r2SCAN+rVV10 gives Al2SiTe (space group I-42d) (temperature: 300) a lattice thermal conductivity in its best direction at 300 K by the Boltzmann equation in r2SCAN of 16.61 W/(m K), a mean lattice thermal conductivity with one isotope of each element at 300 K by the Boltzmann equation in r2SCAN of 16.87 W/(m K), a share of the heat-carrying phonons' scattering that is by four-phonon collisions at 300 K by the Boltzmann equation in r2SCAN of 8.2 %, a free path beyond which half of the heat is carried at 300 K by the Boltzmann equation in r2SCAN of 195.3 nm, a lattice thermal conductivity along a at 300 K by the Boltzmann equation in r2SCAN of 16.61 W/(m K) and a lattice thermal conductivity along b at 300 K by the Boltzmann equation in r2SCAN of 16.61 W/(m K).

Boltzmann equation in r2SCAN+U gives Fe3InO6 (space group Ia-3) (temperature: 300, grain: 50) a mean width of the phonons, as a share of their frequency, at 300 K by the Boltzmann equation in r2SCAN+U of 2.51 % and a share of the lattice thermal conductivity that is tunnelling between modes at 300 K by the Boltzmann equation in r2SCAN+U of 16.07 %.

Boltzmann equation in the hybrid HSE06 gives BO3Rh (space group R-3c) (temperature: 300) a mean lattice thermal conductivity in HSE06 at 300 K of 71.1 W/(m K), a lattice thermal conductivity in its worst direction at 300 K by the Boltzmann equation in HSE06 of 64.52 W/(m K), a ratio of the best direction's lattice thermal conductivity to the worst's at 300 K by the Boltzmann equation in HSE06 of 1.15, a mean width of the phonons, as a share of their frequency, at 300 K by the Boltzmann equation in HSE06 of 0.53 % and a share of the lattice thermal conductivity that is tunnelling between modes at 300 K by the Boltzmann equation in HSE06 of 0.43 %.

r2SCAN+U predicts that Cu3NaO2 (space group R-3m) has a net magnetic moment of 0.00 μB/atom.

r2SCAN+rVV10 predicts that Sr2HgAs2 (space group Cmc21) has a net magnetic moment of 0.00 μB/atom.

r2SCAN gives the (110) surface of LaOs2B2 (space group Fddd) a surface energy of 1.86 J/m2.

r2SCAN gives spinel MgO4Rh2 (temperature: 300) a lattice thermal conductivity in its best direction at 300 K by the Boltzmann equation in r2SCAN of 55.97 W/(m K), a mean lattice thermal conductivity with one isotope of each element at 300 K by the Boltzmann equation in r2SCAN of 56.26 W/(m K), a share of the heat-carrying phonons' scattering that is by four-phonon collisions at 300 K by the Boltzmann equation in r2SCAN of 2.6 %, a free path beyond which half of the heat is carried at 300 K by the Boltzmann equation in r2SCAN of 205.8 nm, a lattice thermal conductivity along a at 300 K by the Boltzmann equation in r2SCAN of 55.97 W/(m K) and a lattice thermal conductivity along b at 300 K by the Boltzmann equation in r2SCAN of 55.97 W/(m K).

r2SCAN+U predicts that F3HMn2 (space group P4_2/m) has a bulk modulus of 78 GPa.

r2SCAN+rVV10 predicts that Bi4O9Sb2 (space group Aem2) has a formation energy of -1.30 eV/atom.

r2SCAN predicts that a (31-1) slab of Bi2O6S (space group C2/c) has a surface energy of 0.47 J/m2.

r2SCAN+rVV10 predicts that LiBaSb (space group P63/mmc) has a net magnetic moment of 0.00 μB/atom.

r2SCAN+rVV10 gives GeHfSi (space group Fdd2) a bulk modulus of 136 GPa.

r2SCAN's bands fitted to HSE06's (with spin-orbit coupling) gives Se3S (space group P3121) (temperature: 600, bands: hse06, carriers: holes, doping: 19) a band gap of the bands used, in HSE06 with spin-orbit coupling of 2.20 eV.

HSE06 gives CuNb2O6 (space group I222) (temperature: 300) (remark: without scattering by spins) a lattice thermal conductivity in its best direction at 300 K by the Boltzmann equation in HSE06 of 9.57 W/(m K), a mean lattice thermal conductivity with one isotope of each element at 300 K by the Boltzmann equation in HSE06 of 7.08 W/(m K), a lattice thermal conductivity along a at 300 K by the Boltzmann equation in HSE06 of 6.37 W/(m K), a lattice thermal conductivity along b at 300 K by the Boltzmann equation in HSE06 of 9.57 W/(m K) and a lattice thermal conductivity along c at 300 K by the Boltzmann equation in HSE06 of 5.22 W/(m K).

r2SCAN+rVV10 gives Ba3Ge (space group Cmcm) a volume of 45.7 Å³/atom.

r2SCAN gives MoNbSi6Ta (space group P3_112) a net magnetic moment of 0.00 μB/atom.